Calculated properties

Compound, Space group, Functional, Debye temperature from elastic constants [K]
monoclinic Y3CoTe, "P21/m, no. 11", DFT (PBEsol), 263.4
cubic Sr6AlGaO2, "Fm-3m, no. 225", r2SCAN meta-GGA, 261.7